Calculated properties

orthorhombic ordered Mn2OI1.5Br0.5 (Amm2)
functional: DFT-r2SCAN
V/N: 25 Å^3/atom

K4CaEuTe4 (I222)
functional: DFT-PBE
V/N: 45 Å^3/atom

Pb2MnNbO6 (P1)
functional: PBE+U
V/N: 13 Å^3/atom

triclinic ZrCCl8 (P-1), spin polarisation off
functional: r2SCAN+rVV10
V/N: 26 Å^3/atom

Mn(HCO2)2 (P21/c)
functional: r2SCAN+U+rVV10
V/N: 10 Å^3/atom

monoclinic CoGeTe (P2_1/c)
functional: DFT-PBE
V/N: 18 Å^3/atom

hexagonal Na3BSe3 (P6_3/m)
functional: DFT-r2SCAN
V/N: 26 Å^3/atom

rhombohedral ZnHf(BO3)2 (R-3)
functional: DFT-HSE06
V/N: 10 Å^3/atom

hexagonal Li4BeZnGe2 (P-6m2)
functional: DFT-r2SCAN
V/N: 15 Å^3/atom

monoclinic Ba2GdBiO6 (P2_1/c)
functional: DFT-PBE
V/N: 17 Å^3/atom

orthorhombic RbSi3As3 (Pmn2_1)
functional: DFT-r2SCAN
V/N: 27 Å^3/atom

trigonal SrZn2P2 (P-3m1)
functional: DFT-PBE
V/N: 21 Å^3/atom